{"compound": "CaLuSeS", "space_group": "P4mm", "method": "r2SCAN+SOC", "DOS near E_F (about ±0.2 eV) [states/eV per atom]": 0.258}
{"compound": "Sc4PtInAlGa", "space_group": "R3m", "method": "DFT-PBEsol", "enthalpy of formation [eV per atom]": -0.68}
{"compound": "Chevrel-phase NpMo6Se8", "method": "MACE-MPA-0 (machine-learned potential)", "atomic volume [Å^3/atom]": 20.7}
{"compound": "Ag13In3", "space_group": "Amm2", "system": "+2% uniaxial strain along [100], other dimensions held", "method": "HISS", "DOS near E_F (about ±0.4 eV) [states/eV per atom]": 0.246}